Compound, Symmetry, System, Method, Result
monoclinic RhTeCl, C2/m, -, r²SCAN+rVV10 and r²SCAN, wavenumber of the most intense infrared band 146 1/cm; IR intensity of the most intense mode 161 km/mol; total infrared intensity 402 km/mol; highest polar longitudinal optical phonon frequency 258 1/cm
BaUP2S8, P42/mbc, at 300 K, r²SCAN+rVV10, phononic part of the thermal conductivity 1.7 W m⁻¹ K⁻¹; lattice thermal conductivity κ_pure of isotopically pure material 1.7 W m⁻¹ K⁻¹; lattice thermal conductivity at a grain size of 100 nm 1.0 W m⁻¹ K⁻¹; lattice thermal diffusivity (D_lat) 1.2 mm²/s; isochoric heat capacity per unit volume 1.41 MJ/(m³ K); heat-capacity-weighted mean anharmonic linewidth relative to frequency (%) 2.1
double perovskite La₂CoTiO₆, -, -, r²SCAN+U and HSE06, wavenumber of the most intense infrared band 244 1/cm; IR intensity of the most intense mode 1137 km/mol; total infrared intensity 11687 km/mol; highest polar longitudinal optical phonon frequency 677 1/cm
monoclinic tantalum trisulphide, C2/m, T = 300 K, r²SCAN+rVV10, median vg of heat-carrying phonons along the direction of lowest κ 1.3 km/s; median τ of heat-carrying phonons along the direction of lowest κ 72 ps